Calculated properties

According to r2SCAN+SOC, the As_S defect (site 4 of 4) in TaWS4 (R3m) (substituted fraction x = 1/16) has a density of states within about 0.4 eV of the Fermi level of 0.323 states/eV per atom.
According to MS-B86bl, the Si_Ga defect in In2GaAs2Sb (P-3m1) (substituted fraction x = 1/4) has a density of states within about 0.4 eV of the Fermi level of 0.455 states/eV per atom.
At the WC level, Hf3Co3Ga (Cmcm) shows a density of states within about 0.4 eV of the Fermi level of 0.824 states/eV per atom.
At the DFT-r2SCAN level, W substituting for Mo (site 1 of 2) in Mo2Ir3Co3 (P-6m2) (1 in 6) shows a density of states within about 0.4 eV of the Fermi level of 0.592 states/eV per atom, a spin polarisation near the Fermi level of -10.19 %, a net spin moment of the cell of 10.9 μB and a largest spin moment on one atom of 1.474 μB.
According to DFT-HSE06, Cu2Sn2AsP2Sb (C2) has a density of states within about 0.4 eV of the Fermi level of 0.345 states/eV per atom.
According to DFT-r2SCAN, Ba4ScNb3O12 (Im-3m) has a density of states within about 0.4 eV of the Fermi level of 0.252 states/eV per atom.
According to DFT-HSE06, the Au_Cu defect in Nb3Mo3CuAl (R3) (substituted fraction x = 1/4) has a density of states within about 0.4 eV of the Fermi level of 0.768 states/eV per atom.
At the WC level, the Ag_Al defect (next to 6 Al and 8 Ru) in Ru2Al3 (I4/mmm) (substituted fraction x = 1/15) shows a density of states within about 0.4 eV of the Fermi level of 0.363 states/eV per atom.
According to DFT-r2SCAN, BaSrLa2V2O8 (Amm2) has a density of states within about 0.4 eV of the Fermi level of 0.240 states/eV per atom, a spin polarisation near the Fermi level of 98.80 % and a largest spin moment on one atom of 1.545 μB.
At the OFR2 level, the Mg_Sc defect (11-fold site) in Sc5Ga2Si (Fmmm) (substituted fraction x = 1/20) shows a density of states within about 0.4 eV of the Fermi level of 0.984 states/eV per atom.
According to DFT-r2SCAN, the Ca_Eu defect in EuNiSi2 (Cmcm) (substituted fraction x = 1/8) (remark: not the ground state) has a density of states within about 0.4 eV of the Fermi level of 1.354 states/eV per atom, a spin polarisation near the Fermi level of 70.65 %, a net spin moment of the cell of 47.33 μB and a largest spin moment on one atom of 6.682 μB.
According to DFT-PBEsol, the Ge_Mo defect in cubic BaMoO3 (25% Ge-doped) has a density of states within about 0.4 eV of the Fermi level of 0.311 states/eV per atom.